formula; system; functional; remark; result
α-cristobalite SiO2(101) with 4.9 Si-H per nm²; etch step (*O)3SiH + HF(g) → (*O)2SiHF + *OH (HF breaking the Si-O back bond), 1.63 nm² cell; RPBE//r²SCAN+rVV10; not checked against measurements; "adsorption energy before reaction (negative if bound) -0.04 eV; reaction energy (from the separated reactants to the product) 0.51 eV; reaction energy (from the separated reactants to the product, at the best site found) -0.07 eV"
Si(111) with one H bonded to every outermost Si atom; "etch step (*Si)2SiF2 + H2O(g) → (*Si)SiF2(OH) + *SiH (H2O breaking the Si-Si back bond; once the site has reacted with 1 HF), 1.15 nm² cell"; r²SCAN+rVV10; not checked against measurements; "adsorption energy before reaction (negative if bound) -0.23 eV; reaction energy (from the separated reactants to the product) -0.79 eV"